First-principles data

r2SCAN+rVV10 predicts that Bi(OtBu)3 adsorbed on hydroxylated α-Al2O3(0001), with 15.3 bridging OH per nm² (non-dissociative adsorption, θ = 0.73 nm⁻²) has a net atoms-in-molecules (Bader) charge on the adsorbate of 0.00 e and a vacuum energy level shift on adsorption of 0.63 eV.

PBE0-D3(BJ)/SMD//B3LYP-D4 predicts that the oxidation of the Si–H bond in the SiGe cluster model Si(GeH3)(OH)2–H by H2O2 in aqueous solution (3 more waters included explicitly, 1 mol dm⁻³ etchant, oxidation proceeds stepwise) (remark: this method missed its lab check; the change with temperature is unreliable) has a base-10 logarithm of the per-bond Eyring rate in s⁻¹ at 80 °C and an etchant concentration of 1 mol L⁻¹ of -3.9.

optB86b-vdW on r2SCAN geometries gives W replacing Nb in NbN in P-6m2 (rich limits from the elemental reference phases or the onset of spontaneous vacancy formation, neglecting secondary compound phases) (remark: not checked against measurements) a heat of solution of bulk tungsten at the Nb-rich limit of 1.40 eV and a heat of solution of bulk tungsten at the N-rich limit of -1.27 eV.

r2SCAN-D4//ωB97X-D3(BJ) gives the gas-phase dissociative electron attachment e⁻ + MgCp(NHMe) → MgCp + NHMe⁻ (remark: not checked against measurements) a thermochemical threshold Eth(0 K) of 2.63 eV.